Computed values

formula  symmetry  theory  result
tetragonal LuSbO$_4$  I4$_1$/amd  PBEsol  lowest optical-branch frequency at the BZ center (negative for an imaginary mode) 45.06 1/cm; relative permittivity ε$_r$ (electronic contribution, averaged over directions) 4.320; polarization-averaged long-wavelength refractive index 2.079; Δn (n$_e$ − n$_o$) 0.194
monoclinic TiMo$_3$W$_2$PtCu  Pm  PET-OMat-S (machine-learned potential)  lowest optical-branch frequency at the BZ center (negative for an imaginary mode) 70.59 1/cm
trigonal Ba$_3$FeTa$_2$O$_9$  P$\bar{3}$m1  PBEsol  lowest optical-branch frequency at the BZ center (negative for an imaginary mode) 93.61 1/cm
monoclinic CuHgInTe$_3$  Cm  MACE-MPA-0 (machine-learned potential)  lowest optical-branch frequency at the BZ center (negative for an imaginary mode) 32.86 1/cm
hexagonal germanium carbide  P6$_3$/mmc  vdW-DF2  lowest optical-branch frequency at the BZ center (negative for an imaginary mode) 35.87 1/cm
orthorhombic Fe$_3$CoPtNi$_7$  Pmmm  MACE-MPA-0 (machine-learned potential)  lowest optical-branch frequency at the BZ center (negative for an imaginary mode) 92.26 1/cm
cubic Hf$_6$InBi  Pm$\bar{3}$  PET-MAD-S 1.6 (machine-learned potential)  lowest optical-branch frequency at the BZ center (negative for an imaginary mode) 58.03 1/cm
La4Au3Pb  Pmm2  PBEsol  lowest optical-branch frequency at the BZ center (negative for an imaginary mode) 21.58 1/cm
V11Co  Immm  PBEsol  lowest optical-branch frequency at the BZ center (negative for an imaginary mode) 144.4 1/cm
Sc5YN6  P4/mmm  PBEsol  lowest optical-branch frequency at the BZ center (negative for an imaginary mode) 120.8 1/cm
MoCr4Mg  F-43m  HSE06  lowest optical-branch frequency at the BZ center (negative for an imaginary mode) 201.6 1/cm
rhombohedral Ga$_3$Al$_2$PSb$_4$  R3m  MACE-MPA-0 (machine-learned potential)  lowest optical-branch frequency at the BZ center (negative for an imaginary mode) 34.41 1/cm
ZnS  P3m1  PBEsol  lowest optical-branch frequency at the BZ center (negative for an imaginary mode) 11.88 1/cm
cubic lithium antimony hexafluoride  Fm$\bar{3}$m  PBEsol  lowest optical-branch frequency at the BZ center (negative for an imaginary mode) -49.81 1/cm; relative permittivity ε$_r$ (electronic contribution, averaged over directions) 1.921; polarization-averaged long-wavelength refractive index 1.386; Δn (n$_e$ − n$_o$) 0.000
tetragonal Pb$_3$MgSe$_4$  I4/mmm  PBEsol  lowest optical-branch frequency at the BZ center (negative for an imaginary mode) -63.19 1/cm; lowest photon energy hν with α ≥ 10 μm⁻¹ 1.480 eV; reflectance at 589 nm 52.00 %; RI at 589 nm 5.282; extinction coefficient at 589 nm 2.134; RI at 193 nm 1.426
rhombohedral InRhF$_6$  R$\bar{3}$  LDA  lowest optical-branch frequency at the BZ center (negative for an imaginary mode) 154.2 1/cm